DFT results

According to HISS, a film with its surfaces parallel to the (001) planes of SnAuPd3 (approximately 9 Å thick, indexed in the ordered unit cell, with Ag on the outermost Sn sites) has a work function of 5.01 eV.